When HfMn2Al5 [I4/mmm] is calculated with r2SCAN, the electric field gradient V_zz at Hf is -1.29 ×10²¹ V/m², the quadrupole asymmetry parameter for hafnium is 0.00, the absolute value of the nuclear quadrupole coupling constant of hafnium is 105 MHz, the highest Hf NQR frequency is 22.5 MHz, the electric field gradient V_zz at Mn is 3.14 ×10²¹ V/m² and the quadrupole asymmetry parameter for manganese is 0.00. We ran r²SCAN+rVV10 on KZnScTe3 [Cmcm] and found that its electric field gradient V_zz at K is 0.01 ×10²¹ V/m², its quadrupole asymmetry parameter for potassium is 0.01, its absolute value of the nuclear quadrupole coupling constant of potassium is 0.014 MHz, its highest K NQR frequency is 0.007 MHz, its electric field gradient V_zz at Zn is -1.91 ×10²¹ V/m² and its quadrupole asymmetry parameter for zinc is 0.94. When TbOs2Si2 [I4/mmm] is calculated with r2SCAN, the electric field gradient V_zz at Si is 1.78 ×10²¹ V/m² and the quadrupole asymmetry parameter for silicon is 0.00. We ran r2SCAN on FeNiRh2 [P4/mmm] and found that its electric field gradient V_zz at Fe is -1.72 ×10²¹ V/m², its quadrupole asymmetry parameter for iron is 0.00, its electric field gradient V_zz at Ni is -0.61 ×10²¹ V/m², its quadrupole asymmetry parameter for nickel is 0.00, its absolute value of the nuclear quadrupole coupling constant of nickel is 2.40 MHz and its highest Ni NQR frequency is 1.20 MHz. We ran r2SCAN on LiLaPH [P4/nmm] and found that its electric field gradient V_zz at Li is -0.032 ×10²¹ V/m², its quadrupole asymmetry parameter for lithium is 0.00, its absolute value of the nuclear quadrupole coupling constant of lithium is 0.031 MHz, its highest Li NQR frequency is 0.015 MHz, its electric field gradient V_zz at La is 11.7 ×10²¹ V/m² and its quadrupole asymmetry parameter for lanthanum is 0.00. We ran r2SCAN on VFe3Ni4 [I4/mmm] and found that its electric field gradient V_zz at V is 0.88 ×10²¹ V/m², its quadrupole asymmetry parameter for vanadium is 0.00, its absolute value of the nuclear quadrupole coupling constant of vanadium is 1.11 MHz, its highest V NQR frequency is 0.238 MHz, its electric field gradient V_zz at Ni is 1.24 ×10²¹ V/m² and its quadrupole asymmetry parameter for nickel is 0.04. We ran r²SCAN+U+rVV10 on MgNiBr4 [R-3m] and found that its electric field gradient V_zz at Mg is -0.035 ×10²¹ V/m², its quadrupole asymmetry parameter for magnesium is 0.00, its absolute value of the nuclear quadrupole coupling constant of magnesium is 0.171 MHz, its highest Mg NQR frequency is 0.051 MHz, its electric field gradient V_zz at Ni is 0.13 ×10²¹ V/m² and its quadrupole asymmetry parameter for nickel is 0.00. We ran r2SCAN on YSc5Rh4 [P4/mmm] and found that its electric field gradient V_zz at Y is -9.44 ×10²¹ V/m² and its quadrupole asymmetry parameter for yttrium is 0.00. We ran r2SCAN on Ca2Au4ZnSn3 [P-4m2] and found that its electric field gradient V_zz at Ca is 0.91 ×10²¹ V/m², its quadrupole asymmetry parameter for calcium is 0.37, its absolute value of the nuclear quadrupole coupling constant of calcium is 0.901 MHz, its highest Ca NQR frequency is 0.190 MHz and its electric field gradient V_zz at Zn is -0.03 ×10²¹ V/m². When Sr2PtAgN [P4/mmm] is calculated with r2SCAN, the electric field gradient V_zz at N is 0.13 ×10²¹ V/m², the quadrupole asymmetry parameter for nitrogen is 0.00, the absolute value of the nuclear quadrupole coupling constant of nitrogen is 0.062 MHz and the highest N NQR frequency is 0.047 MHz. We ran r2SCAN on Rb2TlCd2F7 [I4/mmm] and found that its electric field gradient V_zz at Cd is -1.81 ×10²¹ V/m² and its quadrupole asymmetry parameter for cadmium is 0.00. When NbNi4Au [F-43m] is calculated with r2SCAN, the electric field gradient V_zz at Nb is 0.00 ×10²¹ V/m², the electric field gradient V_zz at Ni is -3.34 ×10²¹ V/m², the quadrupole asymmetry parameter for nickel is 0.00, the absolute value of the nuclear quadrupole coupling constant of nickel is 13.1 MHz, the highest Ni NQR frequency is 6.54 MHz and the electric field gradient V_zz at Au is 0.00 ×10²¹ V/m². We ran r2SCAN on NASICON-type AgZr2(PO4)3 and found that its electric field gradient V_zz at P is 0.34 ×10²¹ V/m² and its quadrupole asymmetry parameter for phosphorus is 0.43. When RbAgSnBr4 [P21/m] is calculated with r²SCAN+rVV10, the electric field gradient V_zz at Rb is -3.86 ×10²¹ V/m², the quadrupole asymmetry parameter for rubidium is 0.12, the absolute value of the nuclear quadrupole coupling constant of rubidium is 12.5 MHz, the highest Rb NQR frequency is 6.25 MHz, the electric field gradient V_zz at Ag is -5.57 ×10²¹ V/m² and the quadrupole asymmetry parameter for silver is 0.48. We ran r2SCAN on SrAgZnSn2 [I-4m2] and found that its electric field gradient V_zz at Zn is -2.42 ×10²¹ V/m², its quadrupole asymmetry parameter for zinc is 0.00, its absolute value of the nuclear quadrupole coupling constant of zinc is 7.14 MHz, its highest Zn NQR frequency is 2.14 MHz, its electric field gradient V_zz at Sn is 8.04 ×10²¹ V/m² and its quadrupole asymmetry parameter for tin is 0.35. When CaNiGe2 [Cmcm] is calculated with r2SCAN, the electric field gradient V_zz at Ca is 1.26 ×10²¹ V/m², the quadrupole asymmetry parameter for calcium is 0.49, the absolute value of the nuclear quadrupole coupling constant of calcium is 1.24 MHz, the highest Ca NQR frequency is 0.259 MHz, the electric field gradient V_zz at Ni is 2.58 ×10²¹ V/m² and the quadrupole asymmetry parameter for nickel is 0.93.